First-principles data

When the vacancy–O complex (VC–OC) in 3C-SiC [F4̄3m] (3C polytype, charge +1, spin 1/2, about Cs symmetry, nucleus: C with 4 Si at 1.87 to 1.90 Å, 1.87 Å from the atom with the most spin, mean of 2 alike) is calculated with r2SCAN on HSE06 geometries, the integrated spin magnetization in the atom's Voronoi volume is 0.057 electrons. We ran r2SCAN + SOC + Boltzmann transport with a constant relaxation time on Y3GaC [Pm-3m] (r2SCAN structure) (remark: the same calculation in r2SCAN missed its lab check on Hall coefficients for a constant mean free path; its Fermi surface is small, so slight doping could change this greatly) and found that its low-field ordinary Hall constant at 295 K (positive if hole-like) is -383 ×10⁻¹⁰ m³/C. We ran hybrid DFT (HSE06) on Cd at a substitutional site (CdC) in C [Fd3̄m] (ground-state structure at each charge state q) and found that its formation energy relative to the unstrained crystal at -1.5% hydrostatic volume strain, defect charge 0 is 665 meV, its formation energy relative to the unstrained crystal at +1.5% hydrostatic volume strain, defect charge 0 is -649 meV, its formation energy relative to the unstrained crystal at -2% biaxial strain in the (001) plane, most stable orientation, defect charge 0 is 1369 meV, its formation energy relative to the unstrained crystal at +2% biaxial strain in the (001) plane, most stable orientation, defect charge 0 is -1630 meV and its formation enthalpy change of the defect in charge state 0 with uniaxial loading along [110] to -1% strain, preferred orientation is 333 meV. When the gas-phase dissociative ionization e⁻ + BMe2(OH) → BMe(OH) + CH3⁺ + 2 e⁻ is calculated with ωB97M-V//ωB97X-D3(BJ) (remark: not checked against measurements), the thermochemical reaction threshold ΔE(0 K) is 14.21 eV. We ran RPBE on the NiSi(010)/F/NiSi(010) sandwich (MnP-type NiSi, 7 F atoms per nm²) (sequence from the lowest layer up, close-packed atomic rows parallel to each other) (remark: the same calculation in r2SCAN missed its lab check; an idealized interface; a lower structure may exist) and found that its work of separation at the weakest cut is 0.54 J/m^2. We ran rev-vdW-DF2//r2SCAN+rVV10 on the reaction HfI4 → HfI3* + I* on amorphous Si3N4 with 4.3 NH2 and 4.3 NH per nm² (1.16 nm² cell) (remark: not checked against measurements; its edge-sharing tetrahedra may be unusually reactive; one patch of a glass that a learned potential made; the slab has a lower form) and found that its ΔE_rxn (separated reactants → adsorbed products) is -1.94 eV. When a Ga vacancy (VGa) in monoclinic Ga₂O₃ (charge -2, spin 1/2, on the Ga site with 4 O at a mean 1.84 Å, about Cs symmetry, nucleus: Ga with 4 O at 1.82 to 1.87 Å, 3.26 Å from the atom with the most spin, mean of 2 alike) is calculated with hybrid DFT (HSE06) (remark: the state is in doubt; the isotropic part lacks core polarization), the ⁶⁹Ga isotropic hyperfine coupling is -3.13 MHz and the ⁶⁹Ga anisotropic hyperfine parameter b (A∥ = a + 2b) is 0.42 MHz. We ran r2SCAN+rVV10 on the reaction Ga-O + H2 → Ga-H + H-O of one molecule with one Ga-O bond in a-InGaZnO₄ (at one 1.86 Å bond picked as typical, with the attacked Ga bonded to 4 O, and the leaving O to 2 Ga, 1 Zn and 1 In at angles of 83°, 98° and 116° to the bond, at the transition state) (remark: a learned potential made the glass; other bonds change too; reducing the cations instead may be far more favourable; the attacked bond doesn't fully break) and found that its Bader charge on the attacked Ga atom is 1.88 e, its QTAIM charge of the leaving O atom is -1.23 e, its Bader charge on the attacking H atom of the molecule is -0.29 e and its q_Bader(transferred H) is 0.28 e. When polar orthorhombic Hf₀.₅Zr₀.₅O₂ (space group Pca2_1) with 6.25% of the cations replaced by Gd and 3.12% of the anions replaced by F (0 GPa, one Hf₁₅Zr₁₅Gd₂O₆₂F₂ quasirandom supercell, spatially uniform +P to −P switching, cross-plane oxygen motion through Pbcm) is calculated with r2SCAN+rVV10 (remark: not checked against measurements), the ferroelectric switching barrier is 138.7 meV per formula unit, the energy difference between the reversed and initial states at fixed dopant positions is 0.8 meV per formula unit and the Psp (half the switching charge along c) is 64.9 μC cm⁻². We ran B2GP-PLYP-D3(BJ)//ωB97X-D3(BJ) on gaseous V(NMe2) (name: (dimethylamido)vanadium) (remark: the triplet is spin-contaminated, so the true gap may differ much) and found that its spin-state splitting E_triplet − E_quintet (no ZPE) is 0.48 eV. When the reaction AlH(Cp)* → Al(Cp)* + H* on Al-terminated θ-CuAl2(001) is calculated with optB88-vdW//rev-vdW-DF2 (remark: the same calculation in rev-vdW-DF2 missed its lab check), the forward barrier Ea,fwd, referenced to the adsorbed reactant is 0.24 eV. We ran rev-vdW-DF2 on the (201) face of CoSi [P2₁3] (outer planes as cut: Si/Si/Si/Si at depths of 0.0/0.3/0.6/0.9 Å) (remark: not checked against measurements) and found that its surface energy (at mid-range chemical potentials) is 2.38 J/m^2, its surface energy (Si-poor limit) is 2.69 J/m^2 and its surface energy (Si-rich limit) is 2.07 J/m^2. When the gas-phase reaction SiMe2(NMe2)2 + HF → SiMe2F(NMe2) + HNMe2 is calculated with r2SCAN-D4//PBE0-D3(BJ) (remark: not checked against measurements; the barrier from the reactants' complex may be much higher), the enthalpy of activation, ΔH‡, at T = 298 K for a single step, with separated reactants as the zero of enthalpy is 0.7 kJ/mol. When Hf₀.₅Zr₀.₅O₂:Te (Pca2₁, Te on 12.5% of cation sites) (0 GPa, one Hf₁₄Zr₁₄Te₄O₆₄ quasirandom supercell, spatially uniform +P to −P switching, cross-plane oxygen motion through Pbcm) is calculated with DFT (LDA) (remark: not checked against measurements), the ferroelectric switching barrier is 166.2 meV per formula unit, the energy difference between the reversed and initial states at fixed dopant positions is 0.1 meV per formula unit and the Psp (half the switching charge along c) is 74.1 μC cm⁻². When the gas-phase reaction GaH2(tBu) → GaH2 + tBu is calculated with PBE0-D3(BJ), the Ga-C bond distance to the departing ligand in the reactant complex is 1.985 Å, the total Wiberg-Mayer bond index to the leaving ligand is 0.83, the relaxed force constant of the cleaved bond, before cleavage is 209 N/m, the QTAIM charge of the leaving ligand in the reactant is -0.39 e and the non-ZPE-corrected dissociation energy to fragments in their unrelaxed geometries is 299 kJ/mol. We ran rev-vdW-DF2//r2SCAN+rVV10 on C6H6 adsorbed on bare W(110) slab (1.13 nm² surface unit cell) (remark: this method missed its lab check on desorption) and found that its molecular adsorption energy (negative if bound) is -2.50 eV. When antipolar orthorhombic (Pbca) HfO2 with In on 3.12% of the cation sites and Nb on 3.12% of the cation sites (stress-free, one quasi-random Hf30InNbO64 cell) is calculated with r2SCAN+rVV10, the volume per cation site is 32.86 Å³. When the etch step *Hf + *OH + HF(g) + H2O(g) → *Hf-F + H2O(g) + H2O(g) (HF turning OH into H2O, with H2O as the proton's relay) on monoclinic HfO₂(001) after amination, with 3.8 bridging NH₂ and 3.8 bridging OH per nm² (surface unit cell of 1.06 nm²) is calculated with transition-state theory on ωB97M-V//r2SCAN+rVV10 (remark: not checked against measurements; a barrierless path may exist; the products lie above the transition state; the surface is metastable, as it has a lower form), the log10 k (k in s⁻¹) at 25 °C, starting from the adsorbed state is 10.3, the log10 k (k in s⁻¹) at 250 °C, starting from the adsorbed state is 11.1 and the log10 k (k in s⁻¹) at 600 °C, starting from the adsorbed state is 11.5. When the gas-phase dissociative ionization e⁻ + Ti(C5Me5)(OMe)2 → Ti(C5Me5)(OMe)⁺ + OCH3 + 2 e⁻ is calculated with B2GP-PLYP-D3(BJ)//ωB97X-D3(BJ) (remark: not checked against measurements), the thermochemical reaction threshold ΔE(0 K) is 10.00 eV. We ran ωB97M-V/SMD//B3LYP-D4 on OH⁻-induced splitting of Si(OSiH₃)(OH)₂-OSiH₃ (SiO₂ model cluster) at its Si–O bond under aqueous conditions (microsolvated by 3 extra waters, 1 mol/L etchant, associative route) (remark: this method missed its lab check) and found that its ΔG(separated reactants → reactant complex) at 25 °C is -15.1 kJ/mol, its Gibbs free energy of the first transition state (Si-O bond formation and H transfer) relative to the separated reactants at 25 °C is 38.5 kJ/mol, its ΔG of the adduct intermediate with respect to the separate reactants at 25 °C is -1.1 kJ/mol, its Gibbs free energy change ΔG on going from the separated reactants to the second TS (Si–O scission) at 25 °C is 24.9 kJ/mol and its Gibbs energy ΔG of the post-reactive complex relative to the reactants at infinite separation (25 °C) is -14.8 kJ/mol. When the loss of H⁺ and H₂O from [Fe(NH₃)₂(H₂O)₄]²⁺ to give [Fe(NH₃)₂(OH)(H₂O)₂]⁺ in aqueous solution is calculated with ωB97M-V/SMD//B3LYP-D4 with 12 explicit outer waters (remark: this method missed its lab check; the method's mean absolute error on like measurements is 1.6 log units), the acid dissociation exponent at 25 °C is 8.1 and the ΔG° of reaction at 25 °C is 46.5 kJ/mol. We ran r2SCAN+rVV10 on a vacuum-separated ZrO₂ (111) slab containing 3 cation planes and constructed from the non-centrosymmetric orthorhombic structure (space group Pca2_1) (polar c axis, coverage of 4 H₂O per 46 Å² on each face) (remark: not checked against measurements; includes the effect of the field from its faces' net charge) and found that its slab energy in excess of the bulk crystal and free H₂O at 0 K, divided by the total area of both surfaces is -0.252 J/m^2 and its E_rel w.r.t. monoclinic P21/c bulk and H₂O(g) at 0 K is -85.0 meV per cation. When the reaction C2H6* → 2 CH3* on Al-terminated RuAl(100) is calculated with rev-vdW-DF2 (remark: not checked against measurements), the reaction energy for separately adsorbed reactants and products is -0.29 eV. When the elementary step BH₂F* + * → BH₂* + F* on Ru(0001) is calculated with r2SCAN+rVV10//rev-vdW-DF2 (remark: the same calculation in rev-vdW-DF2 missed its lab check), the ETS − E(gas-phase reactant) is -1.18 eV. We ran DFT-PBEsol on randomly placed Rh vacancies in RhSi [Pnma] (c = 6.0/100 per lattice site, or 12% relative to Rh sites only) and found that its density is 7.50 g/cm³ and its volume change relative to the perfect crystal with the same number of lattice sites (uncertainty at least 0.5 percentage points) is -2.8 %. We ran PBEsol ΔSCF on r2SCAN+rVV10 geometries on a C atom (bonded to 2 H, C and Al) of intact adsorbed AlEt3 on Ir(111) (clean surface) (coverage 0.98 × 10¹⁴ cm⁻²) (remark: not checked against measurements; partly dissociated, with a bond stretched by over 18%) and found that its core-level C 1s binding-energy shift (relative to C bonded to 2 H, C and Al in gaseous AlEt3, after adding the adsorbate-free surface's work function) is -0.40 eV. When the gas-phase dissociative electron attachment e⁻ + SnEt4 → SnEt3 + C2H5⁻ is calculated with ωB97M-V//ωB97X-D3(BJ) (remark: not checked against measurements), the thermochemical reaction threshold ΔE(0 K) is 3.01 eV. When Al,Y-codoped polar orthorhombic (Pca2_1) ZrO₂ with Al on 6.25% and Y on 6.25% of the cation sites and compensating vacancies on 3.12% of the O sites (relaxed lattice parameters and positions (zero stress), one Zr₂₈Al₂Y₂O₆₂ SQS, no configurational averaging) is calculated with hybrid DFT (HSE06) (remark: not checked against measurements; a more distorted form of the stress-free polar phase is lower), the calculated bandgap energy (counting any defect levels) is 5.03 eV. We ran optB88-vdW//rev-vdW-DF2 on the reaction BN* → B* + N* on Al/Ir-terminated IrAl(110) (remark: not checked against measurements) and found that its reaction energy for separately adsorbed reactants and products is 0.69 eV. We ran r2SCAN-D4/SMD//B3LYP-D4 on HF₂⁻-mediated Si–N bond breaking in the Si(OH)₃-NHSiH₃ cluster model of silicon nitride in water (microsolvated by 3 extra waters, 1 mol/L etchant, associative route) (remark: this method missed its lab check) and found that its Gibbs energy ΔG of the post-reactive complex relative to the reactants at infinite separation (25 °C) is -47.2 kJ/mol. When an In atom (with a share of the trapped electrons; neighbours O at 2.07, 2.09 and 2.20 Å; nearest metal In at 2.71 Å; 3.1 Å from the defect) at an O vacancy holding one H (charge -1; as H on metal; the missing O was bonded to 3 In and 1 Ga; nearest metals In at 2.0 Å, Ga at 2.1 Å, In at 2.5 Å, In at 3.3 Å and In at 3.6 Å) in amorphous indium gallium oxide with an atomic In:Ga ratio of 3:1 is calculated with HSE06 on r2SCAN geometries (remark: such values missed their lab check, which had only other elements; a learned potential made the glass; it may ionize in a larger cell; metals trap two of the electrons, and in HSE06 such forms are almost never as stable as charge +1; includes a lasting rearrangement of the glass), the quadrupole coupling constant C_Q of ¹¹⁵In is 298 MHz and the ηQ is 0.29. When the reaction AlEt3 → AlEt2* + Et* (AlEt3 = triethylaluminium) on bare Mo(110) slab (at a gas pressure of 10 Pa, in a 1.12 nm² simulation cell) is calculated with transition-state theory on r2SCAN+rVV10 (remark: this method missed its lab check on sticking probabilities), the log10(r_net / s⁻¹) per site at 150 °C, competing reactions neglected is 4.4, the log10(r_net / s⁻¹) per site at 250 °C, competing reactions neglected is 4.3, the log10(r_net / s⁻¹) per site at 350 °C, competing reactions neglected is 4.1 and the log10(r_net / s⁻¹) per site at 450 °C, competing reactions neglected is 3.8.